First-principles data

Crystal	Case	Functional	Remark	Result
amorphous SiO2 with 4.1 OH per nm²	reaction O-H* + O-NbCl4* → (O)2NbCl3* + HCl (later ligand exchange; following O-H* + NbCl5 → O-NbCl4* + HCl; the grafted Nb is bonded to one O and one OH of the surface), 1.45 nm² cell	ωB97M-V//r2SCAN+rVV10	not checked against measurements; one patch of a glass that a learned potential made	ΔE to the non-interacting products (reaction energy) 0.78 eV; reaction energy to separated products at the most favourable site found 0.62 eV; ΔE_r to the adsorbed product state, prior to desorption 0.39 eV; energy of desorption of the gaseous product 0.39 eV
AlN(11-20) clean surface	reaction Sc (adatom) + Al (top layer) → Sc (top layer) + Al (adatom) (an adatom's exchange into the top layer), in-plane supercell area 1.07 nm²	rev-vdW-DF2//r2SCAN+rVV10	not checked against measurements	energy of reaction -1.36 eV
La2O3 glass	reaction La-O + HBr → La-Br + H-O of one molecule with one La-O bond, single representative site, r(La–O) = 2.48 Å, 7 O on the attacked La, 4 La on the leaving O, angles to the bond 93°/98°/103°	PBE0-D3(BJ) on r2SCAN+rVV10 geometries	the same calculation in r2SCAN+rVV10 missed its lab check on reaction energies; a learned potential made the glass; other bonds change too; the search is unsure in glasses with a metal; the molecule falls apart with no barrier; the attacked bond doesn't fully break; includes a lasting rearrangement of the glass	reaction energy relative to the gas-phase molecule and the pristine glass (negative = exothermic) -1.44 eV
GaF3(01-12) surface at its five-coordinated site	ligand transfer F* + SOCl2 → Cl* + SOFCl, which hands Cl to a top Ga atom (originally bonded to 5 F), 2.01 nm² slab cell	ωB97M-V//r2SCAN+rVV10	not checked against measurements; the ligand ends on another atom	ΔE_rxn from the most strongly bound state found to the separated products 1.36 eV